Fe$_{3}$AlH in #221
functional: GGA-PBEsol
lattice constant a: 3.649 Å

AgCuGa2O4 in P-6m2
functional: GGA-PBEsol
formation energy: -1.37 eV per atom

Pb$_{5}$SSe$_{2}$Te$_{2}$ in #160
functional: LDA
remark: doubtful: it includes the strain energy of another functional's geometry
formation energy: -0.46 eV per atom

(1 0 0) NbNi$_{3}$ surface in #59, 8.4 Å film
functional: LDA
remark: doubtful: it includes the strain energy of another functional's geometry
surface energy: 2.64 J/m²

NbMoSe$_{4}$ in #8, atomically thin sheet, 1 layer
functional: PBE+D3(BJ)
cleavage energy: 0.64 J/m²

InBN$_{2}$ in #156
functional: PET-OMAD-S (machine-learned potential)
volume: 10.5 Å³ per atom

(1 1 0) CoNi$_{2}$Cu surface in #99, 5.3 Å film
functional: EAM (force field)
surface energy: 1.83 J/m²

MgGeO$_{3}$ in #12
functional: MACE-MPA-0+D3(BJ) (machine-learned potential)
elastic Debye temperature: 476.7 K